DFT results

compound, space group, functional, electronic density of states near the Fermi level (within about 0.2 eV) [states/eV per atom]
LiLaAu4Ge4, P4mm, PBE, 0.419